Crystal & Space group & System & Theory & Calculated smallest direct gap [eV] & Hole mass (harmonic mean over directions) [m_e] & Energy relative to the unstrained cell [meV/atom] & Uniaxial stress, positive in tension [GPa] \\
\hline
zinc-blende SiGe & F-43m & +2% uniaxial strain along [001] & HSE & 2.375 & 0.163 & 3.587 & 2.498 \\